When GaN with dual cation substitution by Zn (12.5%) and Mo (4.17%) in the layered-hexagonal (h-BN-type) phase, layers held planar (stress-free, one quasi-random Ga40Zn6Mo2N48 cell) is calculated with PBEsol (remark: the same calculation in HSE06 missed its lab check), the calculated band gap (counting any defect levels) is 0.74 eV.